Computed values

* In1 Pd4 Sc2 Sn1 in No. 166: r2SCAN meta-GGA enthalpy of formation -0.9 eV per atom
* Ba2MgAg4Sn3 in P-4m2: r2SCAN meta-GGA ⟨q_Bader⟩(Ba) 1.27 e, ⟨q_Bader⟩(Mg) 1.37 e, ⟨q_Bader⟩(Ag) -0.74 e, ⟨q_Bader⟩(Sn) -0.31 e
* Co1 Fe1 O7 P2 in No. 1: r2SCAN+U single-crystal elastic constant C11 185 GPa, single-crystal elastic constant C12 121 GPa, single-crystal elastic constant C13 82.7 GPa, single-crystal elastic constant C22 224 GPa, single-crystal elastic constant C23 117 GPa, single-crystal elastic constant C33 162 GPa
* Nb2 Ni1 Si2 in No. 12: r2SCAN meta-GGA single-crystal elastic constant C44 134 GPa, single-crystal elastic constant C55 118 GPa, single-crystal elastic constant C66 128 GPa, single-crystal elastic constant C15 15.5 GPa, single-crystal elastic constant C25 -3.7 GPa, single-crystal elastic constant C35 -1.6 GPa
* Ga2 Ir2 Ti1 in No. 59: r2SCAN meta-GGA product of resistivity and electron mean free path along the least favourable axis 28.1 ×10⁻¹⁶ Ω m²
* C2 S1 Sc4 Te1 in No. 187: r2SCAN meta-GGA shortest Sc–C bond length 2.33 angstrom, shortest Sc–S bond length 2.66 angstrom, shortest Sc–Te bond length 2.97 angstrom
* Ag2 La1 Sb1 Se4 in No. 74: r2SCAN+rVV10 unsigned quadrupole coupling constant (QCC) of Sb 22.4 MHz, highest ν_NQR(Sb) 6.69 MHz
* Ba1 Ni1 O5 Tm2 in No. 71: r2SCAN+U highest spin magnetic moment μ_spin in any atom-centred sphere with 4f moments left out 1.60 μ_B